Calculated properties

| compound | symmetry | method | result |
|---|---|---|---|
| AlB2-type magnesium diboride | - | r2SCAN meta-GGA | density of states within about 0.4 eV of the Fermi level 0.211 states/eV per atom |
| Hf2N4NbTi | Pmn21, #31 | RPBE | density of states within about 0.4 eV of the Fermi level 0.360 states/eV per atom |
| Al4CoNiRh2 | P4/mmm, #123 | GGA-PBEsol | density of states within about 0.4 eV of the Fermi level 0.467 states/eV per atom; spin polarisation near the Fermi level 3.94 %; largest spin moment on one atom 0.160 μB |
| TaNb5CN2 | Cm | GGA-PBEsol | density of states within about 0.4 eV of the Fermi level 0.370 states/eV per atom |